Calculated properties

| crystal | space group | system | method | remark | result | experimental value |
|---|---|---|---|---|---|---|
| InGaAlP3 | Imm2 | +3% biaxial strain in the (001) plane, other dimensions held | revPBE | - | calculated bandgap energy 1.0 eV | - |
| Ta3C2 | P6_3/mmc, #194 | - | RPBE | doubtful: the k-mesh, or the interpolation on it, may be too coarse | DOS within ~0.2 eV of EF 0.573 states/eV per atom | - |
| PbMg4Se5 | Imm2, #44 | - | LDA | doubtful | electron effective mass 0.65 m_0 | - |
| Sb2SSeTe | R3m, #160 | biaxial ε∥ = -2.25%, (0001) plane | r2SCAN+rVV10 | - | volume 27 A^3/atom | - |
| hafnium mononitride | P6_3/mmc, #194 | biaxial ε∥ = -2%, (0001) plane | PET-MAD-S 1.6 (machine-learned potential) | without LO-TO splitting | highest-frequency Γ mode without LO–TO splitting 641 cm-1 | - |
| zinc-blende magnesium sulphide | - | +0.75% [111] uniaxial strain | WC | - | calculated bandgap energy 3.2 eV | - |
| Cu2InScO4 | P2/m, #10 | - | GGA-PBE | doubtful | directional harmonic mean hole mass ⟨1/mh*⟩⁻¹ 3.312 m_0 | - |
| gallium(III) phosphide | - | fixed GaAs cell | PBE+D3(BJ) | - | Hill shear modulus 45.41 GPa; Young's modulus (Voigt–Reuss–Hill average) 101.4 GPa; c11 90.39 GPa; c12 20.99 GPa; c44 54.37 GPa | unstrained GaP (F-43m): shear modulus 56.5 GPa, Young's modulus 142 GPa, C11 140.5 GPa (298 K), C44 70.33 GPa (single crystal, 300 K); unstrained GaP (cubic, F-43m): C12 62 GPa |
| EuReC4 | Pbam, #55 | - | PBE+U | - | formation energy 0.5 eV atom⁻¹ | - |
| Zn2SeTe | P-4m2 | +2% uniaxial strain along [110] | Stillinger-Weber (force field) | - | lowest zone-center optical phonon frequency (negative if imaginary) 107.4 cm-1 | - |
| Sr4Y2Ni2O9 | Fmmm, #69 | - | r²SCAN | - | magnetization M 0.0 μ_B/atom | - |
| Sr2FeSnO6 | P4/mmm, #123 | - | MACE-MPA-0 (machine-learned potential) | - | volume 13 A^3/atom | - |